Calculated properties

rev-vdW-DF2 predicts that tin rhenium selenide (SnReSe4) (P2/m) (remark: doubtful: the run may have ended in a false, metastable or unconverged electronic or spin state) has a distance from rhenium to the closest atom in its first coordination shell of 2.485 Å and a d_max from Re to its first coordination shell of 2.551 Å.
LDA gives rhenium molybdenum oxide (ReMoO6) (P4/mmm) ((001) in-plane biaxial strain of +2%) (remark: doubtful) a distance from rhenium to the closest atom in its first coordination shell of 1.864 Å and a d_max from Re to its first coordination shell of 1.881 Å.
rev-vdW-DF2 predicts that molybdenum rhenium telluride (MoReTe4) (C2/m) has a distance from rhenium to the closest atom in its first coordination shell of 2.661 Å and a d_max from Re to its first coordination shell of 3.018 Å.
rev-vdW-DF2 gives MoReSe4 (Cm) a distance from rhenium to the closest atom in its first coordination shell of 2.501 Å and a d_max from Re to its first coordination shell of 2.546 Å.
PBE gives ReMoO5 (Cc) a distance from rhenium to the closest atom in its first coordination shell of 1.843 Å and a d_max from Re to its first coordination shell of 2.065 Å.